Computed values

(SOF3)(BF4) (P3m1) | HSE06+D3 | calculated band-gap energy: 6.86 eV
Sc3HfSi4O13N (C2/m) | derived from first-order quasi-harmonic phonons in HSE06 (with r²SCAN's k-mesh correction) | adiabatic-to-isothermal elastic relaxation strength at 300 K with the HSE06 hybrid functional: 1.47 parts per thousand
Mg2HoS3 (P-3m1) | r²SCAN+rVV10 | crystal density: 4.64 g cm⁻³ | energy relative to competing phases: 72 meV atom⁻¹ | total density of states (TDOS) at E_F: 0.19 per eV per atom
In2CaO4 (Fd-3m) | r2SCAN meta-GGA | κ_L along the highest-κ direction at 300 K (r2SCAN, BTE): 14.69 W m⁻¹ K⁻¹
Ba3Ti3O12B2 (P-62m) | HSE06 hybrid DFT | calculated band-gap energy: 3.77 eV
GeMo4Se8 (F-43m) | r²SCAN+rVV10 | G: 51 GPa | elastic modulus: 128 GPa
Tl2PdAs4Se6S2 (P-1), temperature: 300 | Boltzmann equation in r²SCAN+rVV10 | mean phonon thermal conductivity κ_ph at 300 K calculated using r2SCAN with van der Waals corrections: 0.45 W m⁻¹ K⁻¹ | κ_lat along the lowest-conductivity axis (T = 300 K, BTE, r²SCAN): 0.28 W m⁻¹ K⁻¹ | ratio of maximum to minimum directional lattice thermal conductivity at 300 K from the Boltzmann transport equation with the r2SCAN functional: 2.31 | mean fractional phonon linewidth at T = 300 K from r²SCAN Boltzmann transport calculations: 4.15 % | off-diagonal fraction κ_OD/κ_L at 300 K (BTE, r2SCAN): 25.71 %
Zr6Al2MgN9 (R3m) | r2SCAN meta-GGA | net magnetization: 0.00 μB/atom
IrPSe (P213) | HSE06 hybrid DFT | calculated min. direct gap: 2.75 eV
Mn2GaCr3Se8 (R-3m), (10-14) surface | r2SCAN meta-GGA (remark: may be polar) | specific surface energy: 0.72 J m-2
AlBe2LiGe4S8Cl8 (Cc) | r2SCAN meta-GGA | enthalpy of formation: -1.07 eV per atom
AlCa2SbO6 (P21/c) | r2SCAN meta-GGA | crystal density: 4.90 g cm⁻³ | energy relative to competing phases: -11 meV atom⁻¹ | E_coh: 5.52 eV per atom
BeNd2RaO5 (I4/mcm) | r2SCAN meta-GGA | B_0: 145 GPa
NaAsP2S6 (P1) | r²SCANh | calculated min. direct gap: 3.04 eV | crystal density: 2.40 g cm⁻³ | energy relative to competing phases: 28 meV atom⁻¹
AlC2P (P-4m2) | r2SCAN meta-GGA | net magnetization: 0.00 μB/atom
Sc3SiN2 (P63/mmc) | r2SCAN meta-GGA | net magnetization: 0.00 μB/atom
Pd3B2 (R-3c) | r2SCAN meta-GGA | mean atomic volume: 11.9 Å³ per atom
NbTi2C2N (P-3m1), (01-12) surface plane | r2SCAN meta-GGA | specific surface energy: 1.61 J m-2
Pd3CuO4 (Pmna) | r²SCAN+U | Debye velocity v_D: 2.49 km s⁻¹ | fastest elastic wave speed in any crystal direction: 6.95 km s⁻¹ | minimum sound velocity over all directions: 1.49 km s⁻¹ | Z_ac (polycrystalline): 42.2 MRayl | minimum lattice thermal conductivity at 300 K (Cahill model): 0.93 W m⁻¹ K⁻¹
TiMn3O8 (P-1) | PBEsol+U | high-frequency dielectric constant: 8.77 | frequency of the lowest Γ-point optical mode: 129 cm^-1 | maximum phonon frequency ω_max at Γ (with NAC): 785 cm^-1 | static birefringence: 2.24 | wavenumber of the lowest infrared-active vibration: 129 cm^-1
MgTe (F-43m) | r²SCAN with the gap of HSE06, with independent particles | film extinction coefficient at 532 nm: 0.00 | 532 nm refractive index (RI) of the film: 2.44
AlLiO2 (Pnma) | r²SCAN+rVV10 | calculated band-gap energy: 7.28 eV
AlScCO (P-3m1) | r²SCAN+rVV10 | B_0: 171 GPa
NaMgMn2GeAs (P4mm), double counting: fixed, bands: r2scan, kelvin: 600, wavelength: 5000 | r²SCAN+DMFT at 600 K with no U on the anions and a fixed double counting, paramagnetic, from the conductivity under 0.5 eV | DMFT plasma frequency from the optical conductivity below 0.5 eV: 2.31 eV